Calculated properties

BeCuF4 [P21/c] by r2SCAN meta-GGA → largest spin moment on one atom 0.795 μB
AlB2-type ScB2 by mBEEF → density of states within about 0.4 eV of the Fermi level 0.275 states/eV per atom